Computed values

Compound & Symmetry & Method & Remark & Formation energy [eV atom⁻¹] \\
\hline
TaSn$_2$ & #140 & HSE06 & doubtful: it includes the strain energy of another functional's geometry & -0.02 \\
Sr3Hg2SnGe & C2/c & PBEsol & - & -0.56 \\
TiGe2 & P6222 & r2SCAN & - & -0.39 \\
SrYCuSe$_3$ & #11 & HSE06 & - & -1.78 \\
Ga$_4$PBi$_3$ & #215 & HSE06 & doubtful: it includes the strain energy of another functional's geometry & -0.08 \\
CsIBrF & I4/mmm & PBEsol+D3(BJ) & doubtful: it includes the strain energy of another functional's geometry & -1.64 \\
Sr$_2$Pt$_2$GaAl & #72 & BEEF-vdW & doubtful: it includes the strain energy of another functional's geometry & -0.81 \\
Ba$_2$SnPb$_3$Te$_6$ & #8 & BLYP & doubtful: it includes the strain energy of another functional's geometry & -0.94 \\
DyAl3 & Pm-3m & SevenNet-l3i5 (machine-learned potential) & - & -0.44 \\
WSb2S & C2/m & N12 & doubtful: it includes the strain energy of another functional's geometry & -0.27 \\
Ti2Al & P63/mmc & PET-OMat-S (machine-learned potential) & - & -0.32 \\
Pd$_2$CoNiSb$_8$ & #2 & GAM & - & 0.03 \\
TiTaMoAl & #99 & PET-MAD-S 1.6 (machine-learned potential) & - & -0.32 \\
CaY$_2$Ag$_6$ & #191 & HSE06 & doubtful: it includes the strain energy of another functional's geometry & -0.24 \\
PdSnSe$_2$ & #166 & r2SCAN+SOC & - & -0.31 \\
pyrochlore Sc2Si2O7 & Fd-3m & LDA & doubtful: it includes the strain energy of another functional's geometry & -3.52 \\